Computed values

r2SCAN gives WHfC2 (R3m) a compression modulus of 312 GPa.